First-principles data

crystal & space group & case & method & defect's donor level, below the conduction-band bottom [eV] & defect's acceptor level, above the valence-band top [eV] & defect's deepest level, from the nearer band edge [eV] & formation energy of interstitial H⁺ at the valence-band top [eV] \\
\hline
MgTe$_{2}$Zn & No. 122 & interstitial H (H$_{\mathrm{i}}$) & r2SCAN, against HSE06's band edges & 1.50 & 1.22 & 1.22 & 0.83 \\
Ge$_{2}$PbS$_{14}$Y$_{6}$ & No. 143 & interstitial H (H$_{\mathrm{i}}$) & r2SCAN, against HSE06's band edges & 1.08 & 1.04 & 1.04 & 0.46 \\